Task: estimate the r2SCAN+rVV10 result for HfPdNiAl (space group F-43m).
Answer: near-Fermi-level density of states (DOS, window half-width ≈ 0.4 eV) 0.581 states/eV per atom

Task: estimate the HSE06 result for epsilon-Cu3Sn (space group Pmmn).
Answer: near-Fermi-level density of states (DOS, window half-width ≈ 0.4 eV) 0.214 states/eV per atom

Task: estimate the AM05 result for NiPtZn6 (space group P4/mmm) (superlattice with 1/1 periodicity).
Answer: near-Fermi-level density of states (DOS, window half-width ≈ 0.4 eV) 0.272 states/eV per atom

Task: estimate the PBEsol result for Sc2Ti2GaGe (space group P4mm) (1 + 1 superlattice).
Answer: near-Fermi-level density of states (DOS, window half-width ≈ 0.4 eV) 1.000 states/eV per atom, near-EF spin polarization -2.43 % and highest spin magnetic moment among all atomic sites 0.172 μB

Q: What does LDA give for D023 ZrAl3 (space group I4/mmm)?
A: The near-Fermi-level density of states (DOS, window half-width ≈ 0.4 eV) is 0.274 states/eV per atom.

Q: What does optB88-vdW give for Hf2Ru2SiGe (space group P-6m2) (superlattice with 2/2 periodicity)?
A: The near-Fermi-level density of states (DOS, window half-width ≈ 0.4 eV) is 0.684 states/eV per atom.

Q: What does r2SCAN+rVV10 give for Hf3Zr3Pt4Ni2 (space group Pm) (1 + 1 superlattice)?
A: The near-Fermi-level density of states (DOS, window half-width ≈ 0.4 eV) is 0.655 states/eV per atom.

Task: estimate the r2SCAN+rVV10 result for Pd2S (space group P63/mmc).
Answer: near-Fermi-level density of states (DOS, window half-width ≈ 0.4 eV) 0.514 states/eV per atom

Task: estimate the r2SCAN result for MgCdY6Al4 (space group P4/mmm) (superlattice with 2/2 periodicity).
Answer: near-Fermi-level density of states (DOS, window half-width ≈ 0.4 eV) 0.514 states/eV per atom

Q: What does r2SCAN give for AlGa (space group Amm2) (superlattice with 3/3 periodicity)?
A: The near-Fermi-level density of states (DOS, window half-width ≈ 0.4 eV) is 0.361 states/eV per atom.

Task: estimate the r2SCAN result for CoCu2 (space group Cmcm).
Answer: near-Fermi-level density of states (DOS, window half-width ≈ 0.4 eV) 0.602 states/eV per atom, near-EF spin polarization -51.74 % and highest spin magnetic moment among all atomic sites 1.851 μB

Task: estimate the rev-vdW-DF2 result for AuF2 (space group Immm).
Answer: near-Fermi-level density of states (DOS, window half-width ≈ 0.4 eV) 0.346 states/eV per atom

Q: What does PBEsol give for Hf4WRu (space group P4/mmm)?
A: The near-Fermi-level density of states (DOS, window half-width ≈ 0.4 eV) is 1.232 states/eV per atom.

Task: estimate the r2SCAN result for RuCoCuAl (space group P4mm).
Answer: near-Fermi-level density of states (DOS, window half-width ≈ 0.4 eV) 0.781 states/eV per atom, near-EF spin polarization -58.35 % and highest spin magnetic moment among all atomic sites 1.402 μB

Task: estimate the PBEsol result for Ta6GaPt (space group Pm-3).
Answer: near-Fermi-level density of states (DOS, window half-width ≈ 0.4 eV) 1.083 states/eV per atom

Task: estimate the PBEsol result for Ti3Al (space group Pmmn).
Answer: near-Fermi-level density of states (DOS, window half-width ≈ 0.4 eV) 1.049 states/eV per atom

Q: What does vdW-DF3-opt1 give for CaGeN (space group P4/nmm)?
A: The near-Fermi-level density of states (DOS, window half-width ≈ 0.4 eV) is 0.168 states/eV per atom.

Task: estimate the HSE06 result for Cr3Mo3Ge2 (space group R-3) (superlattice with 2/2 periodicity).
Answer: near-Fermi-level density of states (DOS, window half-width ≈ 0.4 eV) 0.477 states/eV per atom

Q: What does LDA give for SrCaMg2Cu4 (space group P4/mmm) (superlattice with 1/1 periodicity)?
A: The near-Fermi-level density of states (DOS, window half-width ≈ 0.4 eV) is 0.434 states/eV per atom.

Q: What does HSE06 give for CaPd2SiP (space group I4mm)?
A: The near-Fermi-level density of states (DOS, window half-width ≈ 0.4 eV) is 0.324 states/eV per atom.

Task: estimate the WC result for LaV2Si2C (space group P4/mmm).
Answer: near-Fermi-level density of states (DOS, window half-width ≈ 0.4 eV) 0.662 states/eV per atom

Q: What does r2SCAN give for ZrTiTe2 (space group P-6m2) (1 + 1 superlattice)?
A: The near-Fermi-level density of states (DOS, window half-width ≈ 0.4 eV) is 0.366 states/eV per atom.

Q: What does r2SCAN give for Sc2ZnSe (space group Cmcm)?
A: The near-Fermi-level density of states (DOS, window half-width ≈ 0.4 eV) is 0.636 states/eV per atom.

Task: estimate the MS-PBEl result for BaSrAu2Si2 (space group P-6m2) (superlattice with 2/2 periodicity).
Answer: near-Fermi-level density of states (DOS, window half-width ≈ 0.4 eV) 0.554 states/eV per atom

Task: estimate the r2SCAN result for B2 MoW (superlattice with 1/1 periodicity).
Answer: near-Fermi-level density of states (DOS, window half-width ≈ 0.4 eV) 0.482 states/eV per atom, Hill-averaged shear modulus GH 145.4 GPa, VRH Young's modulus 375.1 GPa, polycrystalline Poisson's ratio ν (Hill average) 0.290, longitudinal sound velocity vl (polycrystalline) 5.773 km/s and polycrystalline shear wave velocity 3.141 km/s

Task: estimate the HSE06 result for Hf3Ru2Ir (space group P4/mmm).
Answer: near-Fermi-level density of states (DOS, window half-width ≈ 0.4 eV) 0.369 states/eV per atom

Q: What does r2SCAN give for Y4PdAuPb2 (space group P-1) (superlattice with 2/2 periodicity)?
A: The near-Fermi-level density of states (DOS, window half-width ≈ 0.4 eV) is 0.600 states/eV per atom.

Task: estimate the PBEsol result for La4GeSi3 (space group Pmm2).
Answer: near-Fermi-level density of states (DOS, window half-width ≈ 0.4 eV) 0.825 states/eV per atom

Q: What does PBEsol give for ScCuSi (space group Pnma)?
A: The near-Fermi-level density of states (DOS, window half-width ≈ 0.4 eV) is 0.437 states/eV per atom.

Q: What does LDA give for AgAuF4 (space group Pmmm) (superlattice with 1/1 periodicity)?
A: The near-Fermi-level density of states (DOS, window half-width ≈ 0.4 eV) is 0.498 states/eV per atom.

Q: What does r2SCAN give for Co2GaGe (space group Fm-3m)?
A: The near-Fermi-level density of states (DOS, window half-width ≈ 0.4 eV) is 0.344 states/eV per atom, the near-EF spin polarization is 20.56 % and the highest spin magnetic moment among all atomic sites is 0.806 μB.

Task: estimate the PBEsol result for Mn2PtNi3 (space group P4/mmm) (remark: doubtful).
Answer: near-Fermi-level density of states (DOS, window half-width ≈ 0.4 eV) 1.160 states/eV per atom